According to r2SCAN+U, NiCoFe₄O₈ (#12) has a formation energy from the elements of -1.6 eV atom⁻¹.
According to r²SCAN, Sr₂VO₃Cl (#129) has a formation energy from the elements of -2.9 eV atom⁻¹.
According to r2SCAN+rVV10, AcThS₃ (#62) has an atomic volume of 25 Å³ per atom.
According to r²SCAN, BiPt₃Se₅ (#146) has a density ρ of 9.90 g/cm3, an energy relative to the most stable decomposition products of 36 meV/atom, a cohesive energy of 3.95 eV atom⁻¹ and a DOS at the Fermi level of 0.30 per eV per atom.
At the r2SCAN+rVV10 level, Rb2MnTaS4 (P4222) (remark: the magnetic order is undecided) shows a net magnetic moment μ of 0.5 μ_B/atom.
According to r²SCAN, Ti₄Mn₃Cu (#229) has an atomic volume of 14 Å³ per atom.
According to r²SCAN, CsRbHgCl₄ (#40) has a formation energy from the elements of -1.6 eV atom⁻¹.
At the r²SCAN level, Th3NiIr2Ga3 (P-62m) shows a net magnetic moment μ of 0.0 μ_B/atom.
At the HSE level, RuMo₂Se₄ (#2) shows a calculated band gap Eg of 0.9 eV. When RuMo2Se4 (Chevrel phase, R-3) is measured, the band gap is 1.3 eV.
According to the Bethe-Salpeter equation (on r2SCAN's bands), B3O4F (P21) has an Eb^BSE (lowest singlet exciton) of 1.369 eV, an energy offset ΔE of the lowest optically bright exciton from the lowest singlet state of 264 meV, an energy spacing from the lowest singlet exciton (S1) to the first nondark one of 179 meV, a total oscillator strength per unit volume of the lowest-energy bright exciton of 4.13 per nm³, an oscillator strength of the first bright exciton along its strongest polarization direction of 12.4 per nm³ and an energy of the lowest singlet exciton relative to the lowest triplet of 191.0 meV.
According to the RPA on formation and cohesion (on PBEsol's orbitals), KAuS₂ (#127) has a RPA-calculated E_form of -0.63 eV atom⁻¹ and a RPA cohesive energy of 2.98 eV atom⁻¹.
At the r²SCAN level, Sc₆Hg₂B (#164) shows an atomic volume of 21 Å³ per atom.